Relaxed structures from a DFT study of interstitial F in B4C (Cm)

They can include metastable forms and reference structures, such as a clean host or a free molecule. Learned potentials proposed many of the starting structures, and made any amorphous part.

A periodic cell (B96C24F, charge -1), relaxed in r2SCAN with forces of up to 0.32 eV/Å left:
121
Lattice="-4.8622 0 8.8409 -8.7521 -5.594 -0.0004 8.7521 -5.594 0.0004" pbc="T T T"
B 0.007 -11.155 0.003
B 0.007 -5.629 0.003
C -2.669 -2.797 0.005
B 4.371 -2.798 0
B 0.891 -9.729 0.528
B 0.891 -7.053 0.528
B -3.506 -6.955 0.523
B 5.156 -6.939 0.524
B -3.594 -4.25 0.524
B 0.882 -4.192 0.54
B 5.247 -4.233 0.522
B 0.886 -1.402 0.538
B -1.999 -9.285 1.343
B -1.998 -7.5 1.342
B -6.353 -6.468 1.348
B 2.366 -6.519 1.345
B -6.384 -4.672 1.342
B 2.398 -4.722 1.349
B -2.119 -3.807 1.312
B -2.118 -1.792 1.312
B -0.553 -10.224 1.425
B -4.945 -7.479 1.432
B 3.749 -7.5 1.425
B -0.553 -6.554 1.427
B -0.629 -4.806 1.404
B -5.003 -3.686 1.427
B 3.807 -3.706 1.434
B -0.631 -0.783 1.407
F -0.543 -2.79 1.907
B 0.949 -9.752 2.283
B -7.707 -6.996 2.305
B -3.434 -6.968 2.273
B 0.948 -7.029 2.282
B 5.258 -6.964 2.272
B -3.494 -4.223 2.27
B 1.041 -4.191 2.308
B 5.319 -4.219 2.271
B -2.56 -8.39 2.791
B -6.91 -5.57 2.796
B 1.841 -5.618 2.798
B -2.65 -2.797 2.823
B -4.351 -8.391 2.911
B -8.72 -5.599 2.898
B 0.031 -5.588 2.899
B -4.391 -2.797 2.922
C 1.085 -8.39 3.118
C -3.313 -5.6 3.1
C 5.438 -5.587 3.1
C 1.178 -2.796 3.159
B -0.299 -2.799 3.288
B -0.266 -8.391 3.568
B -4.647 -5.583 3.591
B 4.105 -5.604 3.593
C -1.605 -8.391 4.076
C -5.98 -5.582 4.104
C 2.772 -5.607 4.106
C -1.598 -2.799 4.05
C -5.059 -8.39 4.417
C -9.448 -5.6 4.389
B -2.428 -5.585 4.415
C -0.696 -5.588 4.391
B -6.816 -2.799 4.447
C -5.095 -2.798 4.419
B -2.428 -0.013 4.414
B -6.778 -8.393 4.457
B -1.557 -9.758 4.938
B -1.556 -7.025 4.938
B -1.557 -4.132 4.928
B -1.553 -1.464 4.926
B 2.812 -6.96 4.972
B -5.923 -6.95 4.964
B -5.938 -4.23 4.971
B 2.831 -4.239 4.964
B -2.998 -10.284 5.848
B -4.417 -9.294 5.779
B -4.417 -7.491 5.778
B -8.803 -6.506 5.756
B -0.053 -6.488 5.766
B -8.805 -4.703 5.763
B -2.999 -4.68 5.847
B -0.051 -4.685 5.755
B -4.431 -3.698 5.788
B -4.431 -1.902 5.785
B -2.999 -0.913 5.848
B -7.371 -7.482 5.862
B 1.367 -7.482 5.873
B -2.998 -6.496 5.851
B -7.386 -3.705 5.874
B 1.381 -3.703 5.865
B -1.488 -9.77 6.684
B -5.862 -6.969 6.706
B -1.487 -7.012 6.683
B 2.884 -6.969 6.721
B -5.869 -4.219 6.719
B -1.491 -4.165 6.684
B 2.892 -4.219 6.705
B -1.49 -1.429 6.681
B -4.982 -8.39 7.219
B -9.371 -5.604 7.196
B -0.618 -5.583 7.197
B -4.99 -2.797 7.241
B -6.779 -8.391 7.331
B -11.159 -5.594 7.316
B -2.407 -5.595 7.318
B -6.8 -2.797 7.353
C -1.364 -8.391 7.496
C -5.745 -5.602 7.537
C 3.01 -5.585 7.536
C -1.364 -2.797 7.52
B -2.694 -8.39 7.998
B -7.086 -5.575 8.028
B 1.669 -5.61 8.026
B -2.703 -2.796 8.008
C -4.029 -8.39 8.496
C -8.442 -5.598 8.493
C 0.313 -5.59 8.493
C -4.033 -2.796 8.531
C -7.508 -8.39 8.816
B -0.531 -8.393 8.84
C -11.881 -5.585 8.81
C -3.131 -5.601 8.812

A periodic cell (B96C24F, net moment 1 μB), relaxed in r2SCAN with forces of up to 0.33 eV/Å left:
121
Lattice="-4.8622 0 8.8409 -8.7521 -5.594 -0.0004 8.7521 -5.594 0.0004" pbc="T T T"
C -2.631 -2.791 0.018
B 0.903 -9.723 0.523
B 0.906 -7.064 0.521
B -3.509 -6.956 0.523
B 5.153 -6.925 0.519
B -3.588 -4.257 0.518
B 0.873 -4.199 0.533
B 5.247 -4.227 0.524
B 0.874 -1.399 0.535
B -1.996 -9.282 1.342
B -1.996 -7.503 1.337
B -6.359 -6.478 1.349
B 2.374 -6.52 1.349
B -6.374 -4.676 1.346
B 2.396 -4.718 1.345
B -2.069 -3.84 1.312
B -2.08 -1.724 1.308
B -0.544 -10.202 1.422
B -4.948 -7.479 1.434
B 3.767 -7.487 1.438
B -0.545 -6.582 1.42
B -0.625 -4.86 1.393
B -4.981 -3.702 1.438
B 3.804 -3.708 1.436
B -0.633 -0.743 1.4
F -0.662 -2.809 1.908
B 0.955 -9.749 2.285
B -7.733 -6.991 2.299
B -3.432 -6.967 2.273
B 0.954 -7.037 2.285
B 5.285 -6.96 2.29
B -3.455 -4.22 2.293
B 1.02 -4.204 2.298
B 5.32 -4.218 2.274
B -2.558 -8.39 2.791
B -6.919 -5.576 2.802
B 1.835 -5.616 2.802
B -4.351 -8.39 2.909
B -8.729 -5.585 2.899
B 0.023 -5.606 2.899
B -4.41 -2.794 2.921
B -2.673 -2.79 2.882
C 1.087 -8.393 3.121
C -3.312 -5.599 3.105
C 5.436 -5.584 3.108
C 1.14 -2.801 3.144
B -0.329 -2.802 3.308
B -0.264 -8.392 3.579
B -4.65 -5.599 3.597
B 4.099 -5.588 3.599
C -1.607 -8.389 4.078
C -5.986 -5.583 4.103
C 2.764 -5.604 4.105
C -1.627 -2.795 4.076
B -6.793 -8.392 4.434
C -5.069 -8.39 4.406
C -9.452 -5.59 4.389
B -2.429 -5.592 4.422
C -0.698 -5.595 4.389
B -6.813 -2.797 4.448
C -5.099 -2.796 4.417
B -2.43 -0.001 4.423
B -1.559 -9.751 4.944
B -1.556 -7.03 4.942
B -1.559 -4.142 4.933
B -1.557 -1.45 4.935
B -5.933 -6.955 4.957
B 2.812 -6.956 4.971
B -5.937 -4.231 4.969
B 2.82 -4.234 4.958
B -4.425 -9.294 5.77
B -4.424 -7.493 5.767
B -8.804 -6.504 5.756
B -0.05 -6.491 5.766
B -8.803 -4.699 5.764
B -0.05 -4.687 5.75
B -4.428 -3.699 5.785
B -4.427 -1.899 5.782
B -3 -10.275 5.855
B -7.379 -7.486 5.853
B 1.369 -7.482 5.874
B -3 -6.508 5.854
B -3.003 -4.687 5.854
B -7.384 -3.705 5.875
B 1.373 -3.702 5.856
B -3.002 -0.909 5.855
B -1.484 -9.767 6.689
B -5.865 -6.973 6.696
B -1.481 -7.016 6.688
B 2.889 -6.966 6.717
B -5.863 -4.222 6.717
B -1.488 -4.166 6.687
B 2.887 -4.216 6.698
B -1.49 -1.428 6.688
B -4.985 -8.392 7.212
B -9.366 -5.602 7.2
B -0.613 -5.586 7.198
B -4.985 -2.797 7.237
B -6.785 -8.39 7.325
B -11.156 -5.592 7.32
B -2.405 -5.596 7.318
B -6.786 -2.795 7.352
C -1.336 -8.389 7.511
C -5.735 -5.609 7.526
C 3.018 -5.581 7.529
C -1.37 -2.799 7.522
B -2.683 -8.393 7.978
B -7.08 -5.596 8
B 1.671 -5.589 8.001
B -2.71 -2.798 8.014
C -4.018 -8.392 8.481
C -8.428 -5.594 8.499
C 0.322 -5.586 8.498
C -4.044 -2.797 8.538
B -4.848 -11.14 8.832
C -7.512 -8.389 8.813
B -0.489 -8.388 8.836
C -11.881 -5.589 8.81
B -4.847 -5.647 8.829
C -3.129 -5.6 8.808
B -0.494 -2.795 8.839
